Calculated properties

| Compound | Symmetry | Theory | Result | expt. |
|---|---|---|---|---|
| Y5Pt3 | P6_3/mcm | r²SCAN | density 8.94 g/cm³; energy above competing phases 41 meV/atom; cohesive energy 5.75 eV/atom; states at Fermi level 0.90 per eV per atom | - |
| Ba7LuCu24O32 | Fmmm | r2SCAN+U | density 5.70 g/cm³; energy above competing phases 46 meV/atom; states at Fermi level 0.17 per eV per atom | - |
| Rb2PdSe2 | Immm | r2SCAN+rVV10 | density 5.02 g/cm³; energy above competing phases -53 meV/atom; cohesive energy 3.35 eV/atom | - |
| Sc11Ir4In9 | Cmmm | r2SCAN+rVV10 | density 7.78 g/cm³; energy above competing phases 2 meV/atom; cohesive energy 4.95 eV/atom; states at Fermi level 0.45 per eV per atom | - |
| Cr5O12 | Pbcn | r2SCAN+U | density 3.71 g/cm³; energy above competing phases 15 meV/atom | - |
| InGeSe3 | R-3 | r²SCAN | density 5.26 g/cm³; energy above competing phases -32 meV/atom; cohesive energy 3.29 eV/atom | - |
| Ni6O7 | R-3 | r²SCAN | density 6.34 g/cm³; energy above competing phases 67 meV/atom; cohesive energy 4.76 eV/atom; states at Fermi level 0.07 per eV per atom | - |
| Ni2BiS | I4/mmm | r2SCAN+rVV10 | density 8.93 g/cm³; energy above competing phases 91 meV/atom; cohesive energy 4.07 eV/atom; states at Fermi level 0.26 per eV per atom | - |
| CoPdSi | P4/nmm | revTPSS | density 8.69 g/cm³; states at Fermi level 0.64 per eV per atom | - |
| CdInGeAs3 | Cm | r2SCAN+rVV10 | density 5.56 g/cm³; energy above competing phases 29 meV/atom; cohesive energy 3.05 eV/atom; states at Fermi level 0.04 per eV per atom | - |
| Sc11Ga20OsO48 | P1 | r²SCAN | density 5.53 g/cm³; energy above competing phases 84 meV/atom; cohesive energy 5.65 eV/atom | - |
| clinobarylite (BaBe2Si2O7) | - | r²SCAN | density 4.01 g/cm³; energy above competing phases -39 meV/atom; cohesive energy 6.40 eV/atom | BaBe2Si2O7 (barylite, orthorhombic): density 4.07 g/cm³ |
| La6Sn3O2 | Cmmm | r²SCAN | density 6.03 g/cm³; energy above competing phases 153 meV/atom; cohesive energy 5.13 eV/atom; states at Fermi level 0.54 per eV per atom | - |
| Ca3Co2O7 | Cmc21 | r²SCAN | density 4.49 g/cm³; energy above competing phases 45 meV/atom; cohesive energy 5.15 eV/atom | - |
| TiNbTc2 | Fm-3m | r²SCAN | density 9.08 g/cm³; energy above competing phases -9 meV/atom; cohesive energy 6.43 eV/atom; states at Fermi level 0.77 per eV per atom | - |
| Na15Ge4 | I-43d | r²SCAN | density 2.12 g/cm³; energy above competing phases 2 meV/atom; cohesive energy 1.75 eV/atom; states at Fermi level 0.47 per eV per atom | - |